Calculated properties

Formula & Symmetry & Functional & Result \\
\hline
BOS & P1 & r²SCAN+rVV10 shifted to the HSE06 gap & refractive index at long wavelengths 2.04; electronic permittivity 4.16; refractive index at 589 nm 2.13; birefringence at long wavelengths 0.709; birefringence at 589 nm 0.843; onset of direct absorption at 1 per μm 3.32 eV \\
monoclinic Mg2ZnInGa & No. 11 & r2SCAN & states at the Fermi level per eV per atom of its element (Zn 3d) 0.009; states at the Fermi level per eV per atom of its element (In 5s) 0.048; states at the Fermi level per eV per atom of its element (In 5p) 0.53; states at the Fermi level per eV per atom of its element (Ga 4s) 0.057; states at the Fermi level per eV per atom of its element (Ga 4p) 0.48 \\